First-principles data

## Sn5Ge7 [P3m1], Bi dopant on a Ge site (site 1 of 7), 1-in-21 replacement
DFT-PBEsol results
calculated E_LUMO − E_HOMO: 0.000 eV

## Pd2AuSn4(10-11) surface [R-3m], slab thickness = 11.2 Å
vdW-DF-cx results
remark: doubtful
electron work function: 4.4 eV

## In2GaAsSb2 [I-4m2], Zn dopant on an In site, 1-in-10 replacement
DFT-HSE06 results
remark: doubtful
substitution energy: 0.6 eV

## MgHf2O5 [Cmcm], (001) surface, 10.4 Å film
r²SCAN+rVV10 results
E_vac − E_VBM: 5.7 eV

## Mg2RhAu [P4/mmm], (110) surface, 9.1 Å film
HISS+SOC results
remark: doubtful: it includes the strain energy of another functional's geometry
γ_surf: 1.3 J/m²

## Ti3Pt5Ag4 [Cm]
EAM (force field) results
isotropic shear modulus μ (Hill approximation): 38.31 GPa
VRH-averaged elastic modulus E: 105.9 GPa
ω_max(Γ) of the simulation cell: 265.5 1/cm
energy of mixing ΔE_mix (reference states: Pt2Ag and Ti2Ag, both in space group Cmmm): 33.14 meV atom⁻¹
Poisson's ratio (Voigt–Reuss–Hill average): 0.383
aggregate compressional wave velocity VP: 3.879 km s⁻¹

## CoAg(11-20) surface [P3m1], slab thickness = 5.4 Å
DFT-PBEsol results
near-Fermi-level density of states (DOS, window half-width ≈ 0.2 eV): 0.762 states/eV per atom
spin polarization near the Fermi level: -59.00 %
maximum local spin moment: 1.844 μB

## SrAuAs [I41md], (110) surface, 4.6 Å film
DFT-PBEsol results
γ_surf: 0.7 J/m²

## Sb2SSeI2 [Pm], neutral S antisite on the I site (3-fold site), 24-atom host supercell
HSE06+D3(BJ) results
calculated max. energy gap near EF: 1.388 eV
calculated E_LUMO − E_HOMO: 0.000 eV

## CaSnTeO6 [P312]
HISS results
calculated E_gap: 5.7 eV

## In3Al2Sb5(100) surface [I-4m2], slab thickness = 9.0 Å
rMS-RPBEl results
remark: doubtful: it includes the strain energy of another functional's geometry
γ_surf: 0.4 J/m²

## NiAs-type SnCu [P63/mmc], Ti substituting for Sn, 1 in 16
r²SCAN+D3(BJ) results
substitution energy: 0.8 eV

## Rb2NaMnO4(010) surface [P2_1/m], slab thickness = 8.9 Å
HSEsol results
magnetic moment: 0.2 Bohr magnetons per atom

## anti-NiAs-type NbN, Sb dopant on a Nb site, 1-in-18 replacement
DFT-r2SCAN results
near-Fermi-level density of states (DOS, window half-width ≈ 0.4 eV): 0.222 states/eV per atom

## MgTe, (010)-oriented film, approximately 14 Å thick, with S on the outermost Te sites
DFT (LDA) results
E_vac − E_VBM: 5.6 eV

## YbCu2Si2 [I4/mmm]
v2-sregTM results
near-Fermi-level density of states (DOS, window half-width ≈ 0.2 eV): 0.296 states/eV per atom